When LiTaSiO₅ [No. 14] is calculated with r²SCAN, the density is 5.15 g/cm³, the energy above competing phases is -12 meV/atom and the cohesive energy is 6.54 eV/atom.